Calculated properties

SrPdBi [Pnma, orthorhombic] by r²SCAN+rVV10 => plasma frequency 3.23 eV, rms Fermi velocity 4.37 ×10⁵ m/s, resistivity times mean free path 21.6 ×10⁻¹⁶ Ω m², lowest plasma frequency 2.56 eV, highest plasma frequency 4.00 eV, resistivity times mean free path along best axis 13.8 ×10⁻¹⁶ Ω m²